We ran r2SCAN+D3(BJ) on Hg3Bi2S2Cl8 (C2/m) and found that its conduction-band effective mass is 1.44 mₑ.